Computed values

[r2SCAN meta-GGA] Be4ZrN4 (C2/c, no. 15): density ρ = 3.89 g/cm^3, E_hull (compound itself excluded from the hull) = 112 meV atom⁻¹, cohesion energy = 5.71 eV per atom
[r2SCAN meta-GGA] KNdW2O8 (I-4): density ρ = 6.53 g/cm^3, E_hull (compound itself excluded from the hull) = 25 meV atom⁻¹
[r2SCAN meta-GGA] Pr10H3(SeH)3Se12 (P6_3/m, no. 176): density ρ = 6.06 g/cm^3, E_hull (compound itself excluded from the hull) = 67 meV atom⁻¹
[r²SCAN+U] Zn11Mn6Fe6O32 (R-3m): density ρ = 5.43 g/cm^3, E_hull (compound itself excluded from the hull) = 28 meV atom⁻¹
[r²SCAN+rVV10] Se5S (C2): density ρ = 4.46 g/cm^3, E_hull (compound itself excluded from the hull) = 11 meV atom⁻¹, cohesion energy = 2.75 eV per atom
[r2SCAN meta-GGA] olivine-type cadmium orthogermanate: density ρ = 6.23 g/cm^3, E_hull (compound itself excluded from the hull) = -33 meV atom⁻¹, cohesion energy = 4.02 eV per atom [expt.: density = 6.4 g/cm³ (olivine, direct density measurement)]
[r2SCAN meta-GGA] Au8Al16H (Imm2, no. 44), spin-unpolarized: density ρ = 7.59 g/cm^3, cohesion energy = 3.91 eV per atom, D(E_F) = 0.27 per eV per atom
[r2SCAN meta-GGA] NaZr8TaC8Sb2 (R-3m, no. 166): density ρ = 7.06 g/cm^3, E_hull (compound itself excluded from the hull) = 27 meV atom⁻¹, cohesion energy = 6.92 eV per atom, D(E_F) = 0.28 per eV per atom
[r2SCAN meta-GGA] Ba3Sr2Sc4NbO13 (P2/m, no. 10): density ρ = 5.21 g/cm^3, E_hull (compound itself excluded from the hull) = 57 meV atom⁻¹, cohesion energy = 6.37 eV per atom, D(E_F) = 0.04 per eV per atom
[DFT (PBEsol)] Rh2TiGa (P4/mmm, no. 123): density ρ = 9.66 g/cm^3, D(E_F) = 0.67 per eV per atom
[r²SCAN+U+rVV10] MnHfO3 (R-3, no. 148): density ρ = 7.73 g/cm^3, E_hull (compound itself excluded from the hull) = 42 meV atom⁻¹
[r2SCAN meta-GGA] AuAl (Pnma): density ρ = 10.77 g/cm^3, E_hull (compound itself excluded from the hull) = 4 meV atom⁻¹, cohesion energy = 3.91 eV per atom, D(E_F) = 0.22 per eV per atom [expt.: AuAl (monoclinic B31, P21/m): density = 10.7 g/cm³]
[r2SCAN meta-GGA] Ir3Pt2Sn4Bi2 (P-3m1, no. 164): density ρ = 12.96 g/cm^3, E_hull (compound itself excluded from the hull) = 32 meV atom⁻¹, cohesion energy = 4.85 eV per atom, D(E_F) = 0.34 per eV per atom
[r2SCAN meta-GGA] La24Cu21Sb32 (R3, no. 146): density ρ = 7.38 g/cm^3, E_hull (compound itself excluded from the hull) = 11 meV atom⁻¹, cohesion energy = 4.32 eV per atom, D(E_F) = 0.23 per eV per atom
[r2SCAN meta-GGA] CsMg2Rh8Ge2As3 (P4/mmm): density ρ = 8.17 g/cm^3, E_hull (compound itself excluded from the hull) = 76 meV atom⁻¹, cohesion energy = 4.57 eV per atom, D(E_F) = 0.36 per eV per atom
[HSEsol] corundum-type Ti2O3 (R-3c): density ρ = 4.67 g/cm^3, E_hull (compound itself excluded from the hull) = 13 meV atom⁻¹ [expt.: density = 4.574 g/cm³ (X-ray)]